TiW in P21/m, +1% biaxial strain in the (001) plane
functional: GGA-PBEsol
wavenumber of the lowest-lying optical phonon at the Brillouin zone centre (negative if imaginary): 130.1 cm⁻¹

Au₂SbBi in P4/mmm, tetragonal
functional: SevenNet-l3i5 (machine-learned potential)
V/N: 25 A^3/atom